Simulation summary

Compound	Space group	Theory	Result
Mg2Ni3Sn2	R3m	DFT-r2SCAN	3d-projected electron count per Ni site in the occupied bands 9.0; DOS-weighted average of E − E_F over occupied Ni 3d states -1.94 eV; 5s-projected electron count per Sn site in the occupied bands 1.6; DOS-weighted average of E − E_F over occupied Sn 5s states -8.21 eV; 5p-projected electron count per Sn site in the occupied bands 3.5; DOS-weighted average of E − E_F over occupied Sn 5p states -3.55 eV
TiRhIn5	P4/mmm	DFT-r2SCAN	3d-projected electron count per Ti site in the occupied bands 3.0; DOS-weighted average of E − E_F over occupied Ti 3d states -1.51 eV; 4d-projected electron count per Rh site in the occupied bands 8.5; DOS-weighted average of E − E_F over occupied Rh 4d states -2.68 eV; 5s-projected electron count per In site in the occupied bands 1.0; DOS-weighted average of E − E_F over occupied In 5s states -6.25 eV
MgSc2S4	Fd-3m	DFT-r2SCAN	3d-projected electron count per Sc site in the occupied bands 1.6; 3p-projected electron count per S site in the occupied bands 5.0; occupied S 3p band center relative to the valence band maximum -1.96 eV
GaSn2	C2/m	DFT-r2SCAN	5p-projected electron count per Sn site in the occupied bands 2.3; DOS-weighted average of E − E_F over occupied Sn 5p states -3.32 eV
FeCo6Al5	Cmmm	DFT-r2SCAN	3d-projected electron count per Fe site in the occupied bands 6.6; DOS-weighted average of E − E_F over occupied Fe 3d states -3.35 eV; 3d-projected electron count per Co site in the occupied bands 8.0; DOS-weighted average of E − E_F over occupied Co 3d states -1.94 eV; 3p-projected electron count per Al site in the occupied bands 2.4; DOS-weighted average of E − E_F over occupied Al 3p states -4.21 eV
AgZnGa6	C2/m	DFT-r2SCAN	4p-projected electron count per Ga site in the occupied bands 2.0; DOS-weighted average of E − E_F over occupied Ga 4p states -3.77 eV
BaEuAg2S2F2	P4mm	DFT-r2SCAN	4d-projected electron count per Ag site in the occupied bands 9.8; DOS-weighted average of E − E_F over occupied Ag 4d states -5.45 eV; 5p-projected electron count per Ba site in the occupied bands 5.9; DOS-weighted average of E − E_F over occupied Ba 5p states -14.12 eV; 5d-projected electron count per Eu site in the occupied bands 0.8; DOS-weighted average of E − E_F over occupied Eu 5d states -5.69 eV
Ce2ICl5	Pm	r2SCAN+U	5d-projected electron count per Ce site in the occupied bands 1.5; 4f-projected electron count per Ce site in the occupied bands 1.2; occupied Ce 4f band center relative to the valence band maximum -0.22 eV; 5p-projected electron count per I site in the occupied bands 5.2; occupied I 5p band center relative to the valence band maximum -1.35 eV; 3p-projected electron count per Cl site in the occupied bands 5.4
NiCu5Ga2	P4/mmm	DFT-r2SCAN	3d-projected electron count per Ni site in the occupied bands 9.0; DOS-weighted average of E − E_F over occupied Ni 3d states -1.63 eV; 3d-projected electron count per Cu site in the occupied bands 9.7; DOS-weighted average of E − E_F over occupied Cu 3d states -3.40 eV; 4s-projected electron count per Ga site in the occupied bands 1.3; DOS-weighted average of E − E_F over occupied Ga 4s states -7.39 eV
C24H34Cl4N2O4Ti	P-1	r2SCAN+rVV10	2p-projected electron count per N site in the occupied bands 3.5; occupied N 2p band center relative to the valence band maximum -6.45 eV; 1s-projected electron count per H site in the occupied bands 0.7; occupied H 1s band center relative to the valence band maximum -5.34 eV; 3d-projected electron count per Ti site in the occupied bands 2.1; occupied Ti 3d band center relative to the valence band maximum -3.10 eV
YScGe2	Pmc21	DFT-r2SCAN	4p-projected electron count per Ge site in the occupied bands 3.0; DOS-weighted average of E − E_F over occupied Ge 4p states -2.97 eV
TcIr	P-6m2	DFT-r2SCAN	4d-projected electron count per Tc site in the occupied bands 6.0; DOS-weighted average of E − E_F over occupied Tc 4d states -3.13 eV; 5d-projected electron count per Ir site in the occupied bands 7.8; DOS-weighted average of E − E_F over occupied Ir 5d states -4.10 eV
Cs2Sn2Ge2O7	P-3m1	DFT-r2SCAN	5p-projected electron count per Cs site in the occupied bands 5.9; occupied Cs 5p band center relative to the valence band maximum -7.22 eV; 5s-projected electron count per Sn site in the occupied bands 1.5; occupied Sn 5s band center relative to the valence band maximum -3.78 eV; 5p-projected electron count per Sn site in the occupied bands 1.3; occupied Sn 5p band center relative to the valence band maximum -2.54 eV
La3BiO	Pm-3m	r2SCAN+rVV10	5d-projected electron count per La site in the occupied bands 2.1; DOS-weighted average of E − E_F over occupied La 5d states -2.02 eV; 4f-projected electron count per La site in the occupied bands 0.2; DOS-weighted average of E − E_F over occupied La 4f states -1.94 eV; 6s-projected electron count per Bi site in the occupied bands 1.6; DOS-weighted average of E − E_F over occupied Bi 6s states -11.28 eV
C30H46	P-1	r2SCAN+rVV10	2p-projected electron count per C site in the occupied bands 3.2; occupied C 2p band center relative to the valence band maximum -4.80 eV; 1s-projected electron count per H site in the occupied bands 0.7; occupied H 1s band center relative to the valence band maximum -4.82 eV
Ba2MgRh4Sn3	P-4m2	DFT-r2SCAN	5p-projected electron count per Sn site in the occupied bands 2.9; DOS-weighted average of E − E_F over occupied Sn 5p states -2.90 eV